Computed values

Task: estimate the r2SCAN result for HfIrPtAu (Pmmm).
Answer: lowest optical phonon at the zone centre (negative if imaginary) 101.8 cm⁻¹

Q: What does r2SCAN give for Cu2Al (C2/m)?
A: The lowest optical phonon at the zone centre (negative if imaginary) is 101.1 cm⁻¹.

Task: estimate the PBEsol result for γ-TaNO (+2.4% biaxial strain in the (100) plane).
Answer: lowest optical phonon at the zone centre (negative if imaginary) 57.36 cm⁻¹, mean electronic relative permittivity 7.585 and long-wavelength refractive index (mean over directions) 2.754

Q: What does PBEsol give for VPtGe (P2₁/m)?
A: The lowest optical phonon at the zone centre (negative if imaginary) is 100.0 cm⁻¹.

Q: What does r2SCAN give for Sr₂Au (Pnnm)?
A: The lowest optical phonon at the zone centre (negative if imaginary) is 36.82 cm⁻¹.

Task: estimate the r2SCAN result for NaAcPb₂Se₄ (I4/mmm).
Answer: lowest optical phonon at the zone centre (negative if imaginary) 20.53 cm⁻¹

Q: What does PBEsol give for Ti₅W₃ (P4/mmm)?
A: The lowest optical phonon at the zone centre (negative if imaginary) is 50.29 cm⁻¹.

Q: What does PET-MAD-S 1.6 (machine-learned potential) give for Al₃N₂As (I-4m2) (on the lattice of Al3N2P)?
A: The lowest optical phonon at the zone centre (negative if imaginary) is 159.7 cm⁻¹.

Task: estimate the r2SCAN result for L12 NiPt₃ (Pm-3m).
Answer: lowest optical phonon at the zone centre (negative if imaginary) 118.8 cm⁻¹

Task: estimate the HISS result for TiGaSi (Cmcm).
Answer: lowest optical phonon at the zone centre (negative if imaginary) 111.2 cm⁻¹

Q: What does r2SCAN give for TaNi (P4/mmm)?
A: The lowest optical phonon at the zone centre (negative if imaginary) is 173.8 cm⁻¹.

Task: estimate the r2SCAN result for Al5P2As2Sb (R3m).
Answer: lowest optical phonon at the zone centre (negative if imaginary) 49.68 cm⁻¹, mean lattice thermal conductivity at 300 K 35.99 W/(m K), lattice thermal conductivity across the c axis at 300 K 44.55 W/(m K) and mean lattice thermal conductivity at 300 K with a single isotope of each element 36.33 W/(m K)

Q: What does HISS+SOC give for BaNb₂O₆ (C2/m) (-2.4% uniaxial strain along [001])?
A: The lowest optical phonon at the zone centre (negative if imaginary) is 85.10 cm⁻¹.

Q: What does PBEsol give for Zr₄WCr (P4/mmm)?
A: The lowest optical phonon at the zone centre (negative if imaginary) is 51.36 cm⁻¹.

Q: What does r2SCAN give for SrTe (P6₃/mmc) (at 6 GPa)?
A: The lowest optical phonon at the zone centre (negative if imaginary) is 98.26 cm⁻¹.

Q: What does r2SCAN give for AgInS₂ (R3m)?
A: The lowest optical phonon at the zone centre (negative if imaginary) is 32.64 cm⁻¹.

Q: What does PBEsol give for BaMgO₂ (P4/nmm)?
A: The lowest optical phonon at the zone centre (negative if imaginary) is 80.34 cm⁻¹, the mean electronic relative permittivity is 4.050, the long-wavelength refractive index (mean over directions) is 2.013 and the birefringence (extraordinary less ordinary index) is 0.068.

Q: What does HSE06 give for BaO2 (Immm)?
A: The lowest optical phonon at the zone centre (negative if imaginary) is 132.7 cm⁻¹.

Q: What does SevenNet-0 (machine-learned potential) give for ZnSnSe₃ (R-3)?
A: The lowest optical phonon at the zone centre (negative if imaginary) is 37.67 cm⁻¹.

Q: What does PBEsol give for Ga₅In₃P₈ (P3m1)?
A: The lowest optical phonon at the zone centre (negative if imaginary) is 31.62 cm⁻¹.

Q: What does PBEsol give for monteponite (CdO) (-0.8% biaxial strain in the (001) plane)?
A: The lowest optical phonon at the zone centre (negative if imaginary) is 233.8 cm⁻¹.

Q: What does PBEsol give for SrCa₃O₄ (Pm-3m) (+3% biaxial strain in the (001) plane, other dimensions held)?
A: The lowest optical phonon at the zone centre (negative if imaginary) is 117.5 cm⁻¹, the mean electronic relative permittivity is 3.855, the long-wavelength refractive index (mean over directions) is 1.963 and the birefringence (extraordinary less ordinary index) is 0.005.

Q: What does LDA give for CaMgTe₂ (R-3m)?
A: The lowest optical phonon at the zone centre (negative if imaginary) is 85.07 cm⁻¹.

Q: What does PBEsol give for La2TaNb3Au4 (C222) (on the lattice of La2TaNb3Ir4)?
A: The lowest optical phonon at the zone centre (negative if imaginary) is -77.85 cm⁻¹.

Task: estimate the HSEsol result for ZrNb2Si2C5 (P3m1).
Answer: lowest optical phonon at the zone centre (negative if imaginary) 35.79 cm⁻¹

Task: estimate the MACE-MPA-0 (machine-learned potential) result for Ti₂Se₃ (R-3c) (-0.5% biaxial strain in the (0001) plane).
Answer: lowest optical phonon at the zone centre (negative if imaginary) 61.57 cm⁻¹

Q: What does PBEsol give for SnSiGe2 (Pm) (-1% uniaxial strain along [010])?
A: The lowest optical phonon at the zone centre (negative if imaginary) is 41.90 cm⁻¹.

Q: What does r2SCAN give for Cd₆S₅Se (C2/m)?
A: The lowest optical phonon at the zone centre (negative if imaginary) is 48.64 cm⁻¹.

Q: What does PBEsol give for CuIn4Sb4S (R3m) (on the lattice of CdIn4Sb4S)?
A: The lowest optical phonon at the zone centre (negative if imaginary) is -111.5 cm⁻¹.

Task: estimate the PBEsol result for chalcopyrite CuTlTe₂ (-1% biaxial strain in the (001) plane).
Answer: lowest optical phonon at the zone centre (negative if imaginary) 36.25 cm⁻¹

Q: What does r2SCAN give for MgYPt₄ (F-43m)?
A: The lowest optical phonon at the zone centre (negative if imaginary) is 18.88 cm⁻¹.

Task: estimate the PBEsol result for In₄Al₂PSb₅ (P3m1) (-3% biaxial strain in the (0001) plane).
Answer: lowest optical phonon at the zone centre (negative if imaginary) 21.66 cm⁻¹